DFT results

InUCl₅ [C2/c] by r2SCAN+U → ⟨q_Bader⟩(In) 0.86 e, ⟨q_Bader⟩(U) 2.43 e, ⟨q_Bader⟩(Cl) -0.66 e
Zr₃NiIr₂Zn₂Al [Amm2] by DFT (r2SCAN) → number of electrons in occupied 4d states per Zr atom 3.2, occupied Zr 4d band center relative to the Fermi level -2.61 eV, number of electrons in occupied 3d states per Ni atom 9.0, occupied Ni 3d band center relative to the Fermi level -1.94 eV, number of electrons in occupied 5d states per Ir atom 8.0, occupied Ir 5d band center relative to the Fermi level -3.16 eV
rutile PdO₂ by DFT (r2SCAN) → magnetisation μ_0M 0.049 T, P(E_F) -29 %
NaAgCl3 [R-3c] by DFT (r2SCAN) → calculated energy band gap 0.0 eV